Simulation summary

gallium nitride (GaN), manganese-on-gallium substitution complexed with a germanium-on-gallium substitution (MnGa–GeGa), charge +1, spin 2, about C1 symmetry, nucleus: Ga with 4 N at 1.93 to 1.97 Å, 3.18 Å from the atom with the most spin by HSE (remark: the isotropic part lacks core polarization) → ⁶⁹Ga A-tensor eigenvalue of least magnitude 16.4 MHz, intermediate-magnitude principal value of the ⁶⁹Ga hyperfine tensor 16.8 MHz, ⁶⁹Ga principal hyperfine coupling constant (largest in magnitude) 20.2 MHz
gallium phosphide (GaP), missing phosphorus atom complexed with a cadmium-on-gallium substitution (VP–CdGa), charge +1, spin 1/2, about Cs symmetry, nucleus: Ga with 3 P at 2.32 Å, with the most spin, mean of 2 alike by HSE (remark: this charge is never the stable one; the isotropic part lacks core polarization) → ⁶⁹Ga A-tensor eigenvalue of least magnitude 53.5 MHz, intermediate-magnitude principal value of the ⁶⁹Ga hyperfine tensor 53.7 MHz, ⁶⁹Ga principal hyperfine coupling constant (largest in magnitude) 154 MHz